First-principles data

Mg4Sn3SiN8 (P3m1, no. 156) | GGA-PBE | softest optical mode frequency at q = 0 (negative if unstable): 98.28 cm⁻¹
Y2NiAlO6 (R-3, no. 148) | SevenNet-0 (machine-learned potential) | softest optical mode frequency at q = 0 (negative if unstable): -76.39 cm⁻¹
ordered Sn0.5Ge0.5O2 (Cmmm, no. 65), applied [001]–[010] shear of +3.6% | GGA-PBEsol | softest optical mode frequency at q = 0 (negative if unstable): 115.6 cm⁻¹
ordered InSe0.5S0.5 (P-6m2, no. 187) | LDA | softest optical mode frequency at q = 0 (negative if unstable): 18.66 cm⁻¹
In7AlN7As (Pm, no. 6) | PET-OMat-S (machine-learned potential) | softest optical mode frequency at q = 0 (negative if unstable): 41.62 cm⁻¹
CaMgH4 (P21/m), -2.25% biaxial strain in the (010) plane, other dimensions held | GGA-PBE | softest optical mode frequency at q = 0 (negative if unstable): 112.8 cm⁻¹
rhombohedral barium titanate (R3m, no. 160), +2.4% (0001) biaxial strain, out-of-plane dimension fixed | GGA-PBE | softest optical mode frequency at q = 0 (negative if unstable): 125.6 cm⁻¹
vacancy-ordered double perovskite cesium hexachlorostannate, biaxial ε∥ = -1%, (110) plane | PET-OMAD-S (machine-learned potential) | softest optical mode frequency at q = 0 (negative if unstable): 44.28 cm⁻¹